r2SCAN gives cubic ordered SnAs0.75P0.25 in Pm-3m an average DOS within approximately ±0.4 eV of the Fermi level of 0.319 states/eV per atom.
r2SCAN predicts that monoclinic Fe5Co2Pt2Ni in P2/m has an average DOS within approximately ±0.4 eV of the Fermi level of 0.578 states/eV per atom, a spin polarization P close to the Fermi level of -56.34 % and a largest atomic spin magnetic moment of 3.035 μ_B.
PBE gives the neutral point defect C_i in bcc Fe (32-atom cell) an average DOS within approximately ±0.4 eV of the Fermi level of 0.877 states/eV per atom, a spin polarization P close to the Fermi level of 21.88 %, a total spin moment per cell of 70.27 μ_B and a largest atomic spin magnetic moment of 2.328 μ_B.
r2SCAN gives SnGe10Si in Pm an average DOS within approximately ±0.4 eV of the Fermi level of 0.028 states/eV per atom.
PBE+D3(BJ) predicts that trigonal NbSnS4 in P-3m1 has an average DOS within approximately ±0.4 eV of the Fermi level of 0.308 states/eV per atom.
PBE gives WCr3O8 in Cmmm an average DOS within approximately ±0.4 eV of the Fermi level of 0.261 states/eV per atom, a spin polarization P close to the Fermi level of 75.54 % and a largest atomic spin magnetic moment of 2.478 μ_B.
LAK gives the point defect Br_S (4-fold site) in monoclinic Nb4MnC2S4 in P2/m (25% Br) an average DOS within approximately ±0.4 eV of the Fermi level of 0.279 states/eV per atom, a spin polarization P close to the Fermi level of -1.84 %, a total spin moment per cell of 4.723 μ_B and a largest atomic spin magnetic moment of 4.200 μ_B.
r2SCAN+SOC gives ThCr2Si2-type BaPd2As2 in I4/mmm an average DOS within approximately ±0.4 eV of the Fermi level of 0.473 states/eV per atom.
PBE gives hexagonal MoN in P63/mmc an average DOS within approximately ±0.4 eV of the Fermi level of 0.445 states/eV per atom.
r2SCAN predicts that the point defect Si_Ge in MnP-type PdGe (25% Si) has an average DOS within approximately ±0.4 eV of the Fermi level of 0.276 states/eV per atom.
LAK predicts that the point defect S_C (site 1 of 2) in epsilon-Fe2N-type W2C (1 in 9) has an average DOS within approximately ±0.4 eV of the Fermi level of 0.426 states/eV per atom.
PBEsol predicts that monoclinic ZrTa4C5 in C2/m has an average DOS within approximately ±0.4 eV of the Fermi level of 0.291 states/eV per atom.